Calculated properties

At the DFT (r2SCAN) level, cubic ScNbW4 (F-43m, no. 216) shows a density of states at the Fermi level of 0.34 per eV per atom. At the DFT (r2SCAN) level, K2NaH3 (P-3m1) shows a theoretical band gap E_g of 3.9 eV. At the DFT (r2SCAN) level, tetragonal ScCu4Zn2 (I4/mmm, no. 139) shows a shortest Cu–Cu distance of 2.41 Å, a shortest Zn–Zn distance of 2.42 Å and a closest Sc–Cu contact distance of 2.73 Å. According to r²SCAN+U, monoclinic Mg2CoNb2O8 (C2/c, no. 15) has a second-order elastic constant C44 of 78.0 GPa, a second-order elastic constant C55 of 60.0 GPa, a second-order elastic constant C66 of 56.4 GPa, a second-order elastic constant C15 of -14.7 GPa, a second-order elastic constant C25 of -6.1 GPa and a second-order elastic constant C35 of -27.0 GPa. At the r²SCAN+rVV10 level, rhombohedral RbAg2IrCl6 (R-3, no. 148) shows a density of states effective mass for electrons of 12 m0, a N_C (300 K) of 1.1e+21 per cm³, an energy separation to the next conduction band of 0.02 eV, a hole mass of 3.5 m0, a m*_DOS,h of 9.1 m0 and a N_v at 300 K of 6.9e+20 per cm³. According to DFT (r2SCAN), orthorhombic Li2BeCl4 (Pnma, no. 62) has an average atomic basin volume of lithium from Bader analysis of 3.7 Å³, an average atomic basin volume of beryllium from Bader analysis of 1.8 Å³ and an average atomic basin volume of chlorine from Bader analysis of 30.6 Å³. According to DFT (r2SCAN), monoclinic lithium trifluoroberyllate (C2/c, no. 15) has an average atomic basin volume of lithium from Bader analysis of 3.0 Å³, an average atomic basin volume of beryllium from Bader analysis of 1.3 Å³ and an average atomic basin volume of fluorine from Bader analysis of 13.7 Å³. According to DFT (r2SCAN), rhombohedral AgIn3 (R-3m, no. 166) has a closest Ag–In contact distance of 2.89 Å and a shortest In–In distance of 3.15 Å. According to r²SCAN+U, K2TlPuBr6 (P21/c) has a Pu spin moment magnitude (with SOC) of 4.64 Bohr magnetons and a total m_s (with SOC) of 4.85 μB per formula unit. According to r²SCAN+SOC, monoclinic (AsCl3)3(Cl2) (Cm, no. 8) has a valence-band spin splitting of 3 meV and a conduction band spin-splitting energy of 1 meV. At the hybrid DFT (HSE06) level, tetragonal K4Mg3H10 (I4/mmm, no. 139) shows a theoretical band gap E_g of 4.1 eV. At the DFT (r2SCAN) level, NaLiTa2Se4 (P-3m1) shows a Li NQCC (absolute value) of 0.046 MHz, a highest zero-field quadrupole resonance frequency of the Li nuclei of 0.023 MHz, a principal component of the electric field gradient at the tantalum site of -8.44 ×10²¹ V/m², an asymmetry parameter η of the Ta EFG tensor of 0.00, a Ta NQCC (absolute value) of 647 MHz and a highest zero-field quadrupole resonance frequency of the Ta nuclei of 139 MHz.